Compound & System & Method & Remark & Initial-state Zn 1s binding-energy shift (relative to its element's mean in the defect-free film) [eV] & Initial-state Zn 1s binding-energy shift (relative to the same atom without the defect) [eV] \\
\hline
amorphous In-Zn-O with In:Zn = 1:3 & Zn atom (bonded to 3 O; to 4 O without the defect; 1.53 Å from the defect) at an O vacancy (charge 0; the missing O was bonded to 1 In and 3 Zn; nearest metals Zn at 1.5 Å, Zn at 1.5 Å, In at 2.1 Å, Zn at 2.5 Å and Zn at 3.0 Å) & DFT (r2SCAN) & not checked against measurements; a learned potential made the glass; it may ionize in a larger cell; with the core hole its sign may differ & 0.61 & 0.88 \\
amorphous Ga-Zn oxide (Ga:Zn = 1:1) & Zn atom (bonded to 3 O and 1 H; to 4 O without the defect; 1.84 Å from the defect) at an O vacancy holding one H (charge +1; as H on metal; the missing O was bonded to 2 Ga and 1 Zn; nearest metals Ga at 1.8 Å, Zn at 2.0 Å, Ga at 3.1 Å, Ga at 3.5 Å and Zn at 3.6 Å) & DFT (r2SCAN) & not checked against measurements; a learned potential made the glass; without the cell's charged background, about 0.2 eV higher per unit of positive charge; with the core hole its sign may differ & 0.77 & 0.82 \\
amorphous In-Zn-O with In:Zn = 1:5 & Zn atom (bonded to 4 O; 2.02 Å from the defect) at an O vacancy holding one H (charge +1; as H on metal; the missing O was bonded to 2 In and 2 Zn; nearest metals Zn at 2.0 Å, Zn at 2.0 Å, In at 2.2 Å, In at 2.9 Å and Zn at 3.2 Å) & DFT (r2SCAN) & not checked against measurements; a learned potential made the glass; without the cell's charged background, about 0.2 eV higher per unit of positive charge; with the core hole its sign may differ & 0.27 & 0.42 \\
a-InGaZnO (In:Ga:Zn = 1:1:4) & Zn atom (bonded to 4 O; 3.24 Å from the defect) at an O vacancy holding two H (charge +2; as one H on metal and a hydroxyl; the missing O was bonded to 2 In and 2 Zn; nearest metals In at 1.9 Å, Zn at 2.1 Å, Zn at 2.2 Å, Ga at 3.1 Å and In at 3.2 Å) & DFT (r2SCAN) & not checked against measurements; a learned potential made the glass; without the cell's charged background, about 0.2 eV higher per unit of positive charge; with the core hole its sign may differ & 0.59 & 0.26 \\
a-InGaZnO (In:Ga:Zn = 1:3:6) & Zn atom (bonded to 4 O; to 5 O without the defect; 3.75 Å from the defect) at interstitial H (charge -1; as a hydroxyl; nearest metals Zn at 2.6 Å, Zn at 2.7 Å, Zn at 2.9 Å, Ga at 3.0 Å and In at 3.2 Å) & DFT (r2SCAN) & not checked against measurements; a learned potential made the glass; it may ionize in a larger cell; metals trap two of the electrons, and in HSE06 such forms are almost never as stable as charge +1; without the cell's charged background, about 0.2 eV higher per unit of positive charge; with the core hole its sign may differ & -0.23 & 0.06 \\
amorphous Ga-Zn-O with Ga:Zn = 1:2 & Zn atom (bonded to 5 O; 3.38 Å from the defect) at an O vacancy (charge 0; the missing O was bonded to 1 Ga and 2 Zn; nearest metals Ga at 1.5 Å, Zn at 1.5 Å, Zn at 2.1 Å, Ga at 3.2 Å and Zn at 3.4 Å) & DFT (r2SCAN) & not checked against measurements; a learned potential made the glass; with the core hole its sign may differ & 0.06 & 0.08 \\
amorphous In-Zn-O with In:Zn = 2:1 & Zn atom (neighbours O at 1.88, 1.91 and 2.01 Å; H at 1.93 Å; nearest metal In at 3.14 Å; 1.93 Å from the defect) at an O vacancy holding one H (charge +1; as H on metal; the missing O was bonded to 3 In and 1 Zn; nearest metals Zn at 2.0 Å, In at 2.1 Å, In at 2.2 Å, In at 2.8 Å and In at 3.5 Å) & DFT (r2SCAN) & not checked against measurements; a learned potential made the glass; without the cell's charged background, about 0.2 eV higher per unit of positive charge; with the core hole its sign may differ & 0.67 & 0.81 \\
a-InGaZnO (In:Ga:Zn = 3:2:1) & Zn atom (bonded to 4 O; 3.80 Å from the defect) at an O vacancy holding two H (charge +2; as one H on metal and a hydroxyl; the missing O was bonded to 1 In, 1 Ga and 1 Zn; nearest metals Zn at 1.9 Å, Ga at 1.9 Å, In at 2.3 Å, Ga at 3.3 Å and In at 3.7 Å) & DFT (r2SCAN) & not checked against measurements; a learned potential made the glass; without the cell's charged background, about 0.2 eV higher per unit of positive charge; with the core hole its sign may differ & 0.29 & 0.07 \\
a-InGaZnO (In:Ga:Zn = 5:1:6) & Zn atom (bonded to 4 O; 3.90 Å from the defect) at an O vacancy with one H 3.3 Å away (charge -1; as H on metal; the missing O was bonded to 2 In and 2 Zn; the metals nearest to the vacant site are In at 1.6 Å, Zn at 1.8 Å, Zn at 2.0 Å, Zn at 2.3 Å and Zn at 3.6 Å) & DFT (r2SCAN) & not checked against measurements; a learned potential made the glass; it may ionize in a larger cell; metals trap two of the electrons, and in HSE06 such forms are almost never as stable as charge +1; without the cell's charged background, about 0.2 eV higher per unit of positive charge; with the core hole its sign may differ & -0.22 & 0.09 \\
amorphous In-Ga-Zn oxide (In:Ga:Zn = 1:2:1) & Zn atom (bonded to 5 O; 3.98 Å from the defect) at interstitial H (charge -1; as H on metal; nearest metals Ga at 1.6 Å, Zn at 2.1 Å, In at 2.8 Å, Zn at 3.0 Å and Zn at 3.2 Å) & DFT (r2SCAN) & not checked against measurements; a learned potential made the glass; usually not the lowest form at this charge; without the cell's charged background, about 0.2 eV higher per unit of positive charge; with the core hole its sign may differ & -0.11 & 0.01 \\
amorphous Ga-Zn-O with Ga:Zn = 2:1 & Zn atom (bonded to 4 O; 3.00 Å from the defect) at an O vacancy with one H 2.2 Å away (charge -1; as H on metal; the missing O was bonded to 2 Ga and 1 Zn; the metals nearest to the vacant site are Ga at 1.2 Å, Zn at 1.9 Å, Ga at 2.4 Å, Ga at 2.7 Å and Zn at 3.1 Å) & DFT (r2SCAN) & not checked against measurements; a learned potential made the glass; metals trap two of the electrons; without the cell's charged background, about 0.2 eV higher per unit of positive charge; with the core hole its sign may differ & -0.06 & 0.38 \\
amorphous Ga-Zn-O with Ga:Zn = 1:5 & Zn atom (bonded to 4 O; 3.23 Å from the defect) at an O vacancy with one H 2.3 Å away (charge -1; as H on metal; the missing O was bonded to 2 Ga and 1 Zn; the metals nearest to the vacant site are Ga at 1.6 Å, Ga at 1.8 Å, Zn at 2.5 Å, Zn at 2.9 Å and Zn at 3.3 Å) & DFT (r2SCAN) & not checked against measurements; a learned potential made the glass; metals trap two of the electrons, and in HSE06 such forms are almost never as stable as charge +1; without the cell's charged background, about 0.2 eV higher per unit of positive charge; with the core hole its sign may differ & -0.43 & 0.00 \\
amorphous In-Zn oxide (In:Zn = 1:2) & Zn atom (bonded to 4 O; 2.63 Å from the defect) at interstitial H (charge -1; as a hydroxyl; nearest metals Zn at 2.2 Å, In at 2.5 Å, Zn at 2.5 Å, Zn at 2.6 Å and Zn at 2.7 Å) & DFT (r2SCAN) & not checked against measurements; a learned potential made the glass; it may ionize in a larger cell; metals trap two of the electrons, and in HSE06 such forms are almost never as stable as charge +1; includes a lasting rearrangement of the glass; without the cell's charged background, about 0.2 eV higher per unit of positive charge; with the core hole its sign may differ & 0.09 & 0.09 \\
a-InGaZnO (In:Ga:Zn = 2:1:3) & Zn atom (bonded to 4 O and 1 H; to 4 O without the defect; 2.08 Å from the defect) at interstitial H (charge -1; as H on metal; nearest metals Zn at 1.9 Å, In at 1.9 Å, Zn at 2.1 Å, Zn at 2.2 Å and In at 3.4 Å) & DFT (r2SCAN) & not checked against measurements; a learned potential made the glass; usually not the lowest form at this charge; includes a lasting rearrangement of the glass; without the cell's charged background, about 0.2 eV higher per unit of positive charge; with the core hole its sign may differ & 0.36 & 0.06 \\
a-InGaZnO$_4$ cooled at a rate of 3 × 10¹² K/s & Zn atom (bonded to 5 O; 3.71 Å from the defect) at an O vacancy (charge +2; the missing O was bonded to 2 In, 1 Ga and 1 Zn; nearest metals Zn at 2.3 Å, Ga at 2.3 Å, In at 2.4 Å, In at 2.4 Å and Zn at 3.7 Å) & DFT (r2SCAN) & not checked against measurements; a learned potential made the glass; without the cell's charged background, about 0.2 eV higher per unit of positive charge; with the core hole its sign may differ & -0.31 & 0.23 \\
a-InGaZnO (In:Ga:Zn = 3:1:1) & Zn atom (bonded to 4 O; 2.20 Å from the defect) at an O vacancy holding one H (charge -1; as H on metal; the missing O was bonded to 3 In and 1 Zn; nearest metals In at 2.0 Å, Zn at 2.2 Å, In at 2.3 Å, In at 2.3 Å and Ga at 3.0 Å) & DFT (r2SCAN) & not checked against measurements; a learned potential made the glass; it may ionize in a larger cell; metals trap two of the electrons, and in HSE06 such forms are almost never as stable as charge +1; includes a lasting rearrangement of the glass; without the cell's charged background, about 0.2 eV higher per unit of positive charge; with the core hole its sign may differ & -0.03 & 0.15 \\